Simulation summary

Formula; Symmetry; Functional; Magnetic moment per atom [μB/atom]
Sc8CaLiB8O3N3; P3m1, No. 156; DFT-PBEsol; 0.00
PZT 50/50; I4mm, No. 107; DFT-r2SCAN; 0.00
SrTe2; Pa-3, No. 205; DFT-r2SCAN; 0.00
Cd2MgAs2; P-3m1, No. 164; r2SCAN+rVV10; 0.00
beryllium telluride; F-43m, No. 216; DFT-HSE06; 0.00
Y3SbO3; Pnma; DFT-r2SCAN; 0.00
B5CN4; C2/m, No. 12; DFT-r2SCAN; 0.00
InGeTaO6; P42nm, No. 102; DFT-r2SCAN; 0.00